Calculated properties

Task: estimate the r2SCAN result for the 119Sn Mössbauer spectrum of HfTi2Sn in Cmcm.
Answer: isomer shift against CaSnO3 or SnO2 (Sn) 1.49 mm/s, quadrupole splitting (Sn) -0.37 mm/s, field gradient Vzz (Sn) 3.96 ×10²¹ V/m² and field gradient's asymmetry (Sn) 0.88

Q: What does r2SCAN give for intermetallic Zn2Al5 in C2/c?
A: The mean Bader basin volume (Zn) is 17.3 Å³ and the mean Bader basin volume (Al) is 15.4 Å³.

Task: estimate the r2SCAN result for V6CrSi (vanadium chromium silicide) in Amm2.
Answer: mean Bader charge (V) 0.31 e, mean Bader charge (Cr) -0.46 e and mean Bader charge (Si) -1.40 e

Q: What does r2SCAN give for intermetallic MgIrGa3 in P21/m?
A: The field gradient Vzz (Mg) is 1.91 ×10²¹ V/m², the field gradient's asymmetry (Mg) is 0.97, the quadrupole coupling size (Mg) is 9.20 MHz and the highest NQR line (Mg) is 2.44 MHz.

Task: estimate the r2SCAN result for SrZnOS in Pca21.
Answer: mean Bader charge (Sr) 1.54 e, mean Bader charge (Zn) 1.19 e, mean Bader charge (O) -1.32 e and mean Bader charge (S) -1.41 e

Q: What does r2SCAN+rVV10 give for LiBiSnTe3 (lithium bismuth tin telluride) in P3m1?
A: The distance to the next valence band is 1.15 eV.

Task: estimate the r2SCAN result for Ho2CuGe6 in Amm2.
Answer: absorption of a small sphere in water (400 to 700 nm) 12 μm²/μm³ and absorption of a small sphere in water (700 to 1350 nm) 3.4 μm²/μm³

Task: estimate the r2SCAN+U+rVV10 result for CaMnCl4 in P2/m.
Answer: mean electron mass 2.10 m_e

Task: estimate the r2SCAN result for intermetallic Ba2Ag5Ga4 in C2/m.
Answer: field gradient Vzz (Ba) 4.28 ×10²¹ V/m², field gradient's asymmetry (Ba) 0.90, quadrupole coupling size (Ba) 24.4 MHz and highest NQR line (Ba) 13.8 MHz

Q: What does r2SCAN give for CuCoIrS4 (copper cobalt iridium sulfide) in Imma?
A: The field gradient Vzz (Cu) is 1.81 ×10²¹ V/m², the field gradient's asymmetry (Cu) is 0.93, the quadrupole coupling size (Cu) is 9.63 MHz, the highest NQR line (Cu) is 5.47 MHz, the field gradient Vzz (Co) is -3.43 ×10²¹ V/m² and the field gradient's asymmetry (Co) is 0.31.

Task: estimate the r2SCAN result for AgCu4(AsO4)3 in C2/c.
Answer: elastic constant (C46) 8.1 GPa

Q: What does r2SCAN+rVV10 give for Hf2TaTe6 (hafnium tantalum telluride) in C2/m?
A: The interband ε2 (0.5 eV) is 11, the interband ε2 (0.75 eV) is 9.2, the interband ε2 (1 eV) is 16, the interband ε2 (1.25 eV) is 17, the interband ε2 (1.5 eV) is 12 and the interband ε2 (2 eV) is 4.4.